First-principles data

[r2SCAN] TiRhCuIn (space group F-43m): avg. Bader charge (Ti) = 1.43 e, avg. Bader charge (Rh) = -1.31 e, avg. Bader charge (Cu) = -0.38 e, avg. Bader charge (In) = 0.27 e
[r2SCAN+U] Ag₂CuPt₂O₆ (space group C2/m, monoclinic): avg. Bader charge (Ag) = 0.60 e, avg. Bader charge (Cu) = 1.24 e, avg. Bader charge (Pt) = 1.59 e, avg. Bader charge (O) = -0.94 e
[r2SCAN+rVV10] Cs₄Tc₆Se₁₃ (space group C2/c, monoclinic): avg. Bader charge (Cs) = 0.80 e, avg. Bader charge (Tc) = 0.70 e, avg. Bader charge (Se) = -0.57 e
[r2SCAN] PtRuO4 (space group P21/c): avg. Bader charge (Pt) = 1.73 e, avg. Bader charge (Ru) = 1.91 e, avg. Bader charge (O) = -0.91 e
[r2SCAN] La₃Cu₄In₇ (space group C2/m, monoclinic): avg. Bader charge (La) = 1.43 e, avg. Bader charge (Cu) = -0.60 e, avg. Bader charge (In) = -0.27 e
[r2SCAN+rVV10] Li₂HPO₃·H₂O (space group P2₁/c, monoclinic): avg. Bader charge (Li) = 0.90 e, avg. Bader charge (H) = 0.21 e, avg. Bader charge (P) = 3.68 e, avg. Bader charge (O) = -1.53 e
[r2SCAN] FeCoGa₂ (space group I4/mmm, tetragonal): avg. Bader charge (Fe) = 0.01 e, avg. Bader charge (Co) = -0.35 e, avg. Bader charge (Ga) = 0.17 e
[r2SCAN+U+rVV10] Rb₂TlCu₂Cl₆ (space group P1̄, triclinic): avg. Bader charge (Rb) = 0.88 e, avg. Bader charge (Tl) = 0.93 e, avg. Bader charge (Cu) = 0.66 e, avg. Bader charge (Cl) = -0.67 e
[r2SCAN+U] NaLiMn(CO₃)(PO₄) (space group P2₁, monoclinic): avg. Bader charge (Na) = 0.90 e, avg. Bader charge (Li) = 0.92 e, avg. Bader charge (Mn) = 1.89 e, avg. Bader charge (C) = 2.39 e, avg. Bader charge (P) = 3.88 e, avg. Bader charge (O) = -1.43 e
[r2SCAN] bcc Ag: avg. Bader charge (Ag) = 0.00 e
[r2SCAN] ScPt₆Cu₅ (space group P2/m, monoclinic): avg. Bader charge (Sc) = 1.67 e, avg. Bader charge (Pt) = -0.57 e, avg. Bader charge (Cu) = 0.35 e
[r2SCAN] Y2NiS (space group Cmcm): avg. Bader charge (Y) = 1.62 e, avg. Bader charge (Ni) = -1.54 e, avg. Bader charge (S) = -1.70 e
[r2SCAN] Ca₅InAl₅ (space group P6̄m2, hexagonal): avg. Bader charge (Ca) = 1.28 e, avg. Bader charge (In) = -2.25 e, avg. Bader charge (Al) = -0.83 e
[r2SCAN] MgAg₁₄Ga (space group Amm2, orthorhombic): avg. Bader charge (Mg) = 1.57 e, avg. Bader charge (Ag) = -0.11 e, avg. Bader charge (Ga) = -0.04 e
[r2SCAN] full-Heusler Fe₂TiSb: avg. Bader charge (Fe) = -0.40 e, avg. Bader charge (Ti) = 1.24 e, avg. Bader charge (Sb) = -0.44 e
[r2SCAN] Y₃Au₂Zn₄ (space group C2/m, monoclinic): avg. Bader charge (Y) = 1.72 e, avg. Bader charge (Au) = -1.62 e, avg. Bader charge (Zn) = -0.48 e
[r2SCAN+rVV10] RbLiSnS₂ (space group C2/m, monoclinic): avg. Bader charge (Rb) = 0.82 e, avg. Bader charge (Li) = 0.87 e, avg. Bader charge (Sn) = 0.86 e, avg. Bader charge (S) = -1.27 e
[r2SCAN] TaNbVW (space group F-43m): avg. Bader charge (Ta) = 0.27 e, avg. Bader charge (Nb) = 0.51 e, avg. Bader charge (V) = 0.51 e, avg. Bader charge (W) = -1.30 e
[r2SCAN] Sr₂Al(CO₃)F₅ (space group P2₁/c, monoclinic): avg. Bader charge (Sr) = 1.73 e, avg. Bader charge (Al) = 2.63 e, avg. Bader charge (C) = 2.37 e, avg. Bader charge (O) = -1.36 e, avg. Bader charge (F) = -0.88 e
[r2SCAN] MgTi₄Pt₅ (space group P4/mmm, tetragonal): avg. Bader charge (Mg) = 1.60 e, avg. Bader charge (Ti) = 1.43 e, avg. Bader charge (Pt) = -1.47 e
[r2SCAN] CaPdAuBi (space group F-43m): avg. Bader charge (Ca) = 1.39 e, avg. Bader charge (Pd) = -0.65 e, avg. Bader charge (Au) = -0.85 e, avg. Bader charge (Bi) = 0.11 e
[r2SCAN+rVV10] Ba₂RhPd₃Bi₄ (space group P4̄m2, tetragonal): avg. Bader charge (Ba) = 1.29 e, avg. Bader charge (Rh) = -0.61 e, avg. Bader charge (Pd) = -0.63 e, avg. Bader charge (Bi) = -0.02 e
[r2SCAN] Sc₄Ag₃Au (space group P4/mmm, tetragonal): avg. Bader charge (Sc) = 1.58 e, avg. Bader charge (Ag) = -1.51 e, avg. Bader charge (Au) = -1.79 e
[r2SCAN+rVV10] HgC4N2H4Cl2 (space group Imma): avg. Bader charge (Hg) = 0.97 e, avg. Bader charge (C) = 0.28 e, avg. Bader charge (N) = -0.72 e, avg. Bader charge (H) = 0.14 e, avg. Bader charge (Cl) = -0.60 e
[r2SCAN] YNi4Zn2 (space group I4/mmm): avg. Bader charge (Y) = 1.66 e, avg. Bader charge (Ni) = -0.45 e, avg. Bader charge (Zn) = 0.07 e
[r2SCAN] CrNi₉Si₂ (space group P4/mmm, tetragonal): avg. Bader charge (Cr) = 0.87 e, avg. Bader charge (Ni) = -0.19 e, avg. Bader charge (Si) = 0.43 e
[r2SCAN+U] Fe₄(PO₄)₃ (space group Cc, monoclinic): avg. Bader charge (Fe) = 1.65 e, avg. Bader charge (P) = 3.88 e, avg. Bader charge (O) = -1.52 e
[r2SCAN+rVV10] YAgPo2 (space group P-421m): avg. Bader charge (Y) = 1.79 e, avg. Bader charge (Ag) = 0.02 e, avg. Bader charge (Po) = -0.90 e
[r2SCAN] Ba₂Au₆Si₃ (space group P6̄2m, hexagonal): avg. Bader charge (Ba) = 1.34 e, avg. Bader charge (Au) = -0.68 e, avg. Bader charge (Si) = 0.47 e
[r2SCAN] Y(IO₃)₃ (space group P2₁/c, monoclinic): avg. Bader charge (Y) = 2.37 e, avg. Bader charge (I) = 2.71 e, avg. Bader charge (O) = -1.17 e
[r2SCAN] monazite PrPO₄: avg. Bader charge (Pr) = 2.37 e, avg. Bader charge (P) = 3.88 e, avg. Bader charge (O) = -1.56 e
[r2SCAN] SrPt₃Ge (space group I4mm, tetragonal): avg. Bader charge (Sr) = 1.44 e, avg. Bader charge (Pt) = -0.67 e, avg. Bader charge (Ge) = 0.57 e